Simulation summary

## bare C54-TiSi2(001), surface Ti atom (bonded to H and 8 Si; level with the adsorbate-free surface's top heavy atom) beside intact adsorbed SiH3Cl, coverage 0.64 per nm²
r2SCAN+rVV10 results
remark: the thin slab distorts; the surface is metastable, as it has a lower form; at best metastable, as a reacted form is lower
interatomic distance between bonded Ti and H atoms: 1.94 angstrom
shortest Ti-Si bond distance: 2.59 angstrom
longest Ti–Si bond length: 2.84 angstrom